Simulation summary

Formula & Space group & System & Method & Remark & Result \\
\hline
hexagonal GaN & - & In-vacancy pair (In_Ga–Vac_Ga), net spin 1 μB at charge -2 and 0 μB at charge -3 & HISS & such values missed their lab check & vertical luminescence energy for conduction-band electron capture, initial defect charge -2 0.68 eV; E_abs for electron photoemission to the conduction band from q = -3 (vertical) 2.04 eV; vertical transition energy for radiative hole capture, initial charge state -3 2.02 eV; vertical photoionization energy for hole emission from charge state -2 3.38 eV \\
4H-SiC & P63mc & vanadium (V, which isn't a vacancy) on Si's site next to a vacancy of C, on the hexagonal site of C and the hexagonal site of Si, net spin 0 μB at charge -1 and 1 μB at charge -2, in a metastable form at charge -2 & DD-r2SCAN & such values missed their lab check & vertical luminescence energy for conduction-band electron capture, initial defect charge -1 0.37 eV; E_abs for electron photoemission to the conduction band from q = -2 (vertical) 0.99 eV; vertical transition energy for radiative hole capture, initial charge state -2 2.51 eV; vertical photoionization energy for hole emission from charge state -1 3.13 eV \\